Compound; Space group; Functional; Remark; First-shell ⟨d⟩ at the Al site [Å]
Al4S3Se2Te; Cm; rev-vdW-DF2; -; 2.511
Al4NAs3; Pmm2; DFT-r2SCAN; doubtful: the result may have an error that comes from the set-up or the analysis; 2.209